Calculated properties

Ni at the coincidence boundary between Mo (110) and Ti (0001), 1.05 nm² of interface per solute atom, supercell with 15:14 surface cells, rotation angle 0.4°, in-plane strains in Ti of 1.4% and -0.6% by PBEsol (remark: not checked against measurements; an idealized interface, with no sites tried inside the Ti; the partner has distorted; may depend strongly on the coverage) -> segregation energy at the most stable site, relative to a substitutional site in bulk Mo (negative = favorable segregation) -2.12 eV
polar orthorhombic (Pca21) ZrO2 with Al on 6.25% of the cation sites and Ta on 6.25% of the cation sites, +2% biaxial strain relative to the polar phase's (001) plane, lowest-energy orientation for this phase, one Zr28Al2Ta2O64 SQS cell by HSE06 on r2SCAN+rVV10 geometries (remark: not checked against measurements) -> calculated Eg (counting any defect levels) 5.34 eV